{"formula": "N_O near the a-SiO2/a-InGaZnO4 interface", "case": "interface 1, depth 0.8 Å into a-InGaZnO4, CN(Ga) = 1, CN(In) = 1, CN(Si) = 1", "xc": "HSE06", "remark": "one site in one model; a metastable level; the glass itself may hold the carrier; this method missed its lab check", "(0/-1) charge transition level above the VBM of amorphous InGaZnO4 [eV]": 2.18, "depth of the (0/-1) defect level below the conduction band edge of amorphous InGaZnO4 [eV]": 0.44, "(0/-1) charge transition level above the VBM of amorphous SiO2 [eV]": 2.56, "depth of the (0/-1) defect level below the conduction band edge of amorphous SiO2 [eV]": 4.91}
{"formula": "O vacancy with added S near the amorphous Al2O3/amorphous InGaZnO4 interface", "case": "at a depth of 0.2 Å in amorphous InGaZnO4 from interface 1", "xc": "HSE06", "remark": "one site in one model; the glass itself may hold the carrier; the passivant doesn't stay bonded at the defect; the defect moves or rebonds away from this site; includes a wider rearrangement of the stack; an unsure charge correction; its depth differs with its charge; this method missed its lab check", "(+6/+4) charge transition level above the VBM of amorphous InGaZnO4 [eV]": 2.08}
{"formula": "C_O near the a-HfO2/a-InGaZnO4 interface", "case": "at a depth of 0.9 Å in amorphous InGaZnO4 from interface 1", "xc": "HISS", "remark": "one site in one model; includes a wider rearrangement of the stack; its depth differs with its charge; the same calculation in HSE06 missed its lab check", "(+6/+4) charge transition level above the VBM of amorphous InGaZnO4 [eV]": 2.24}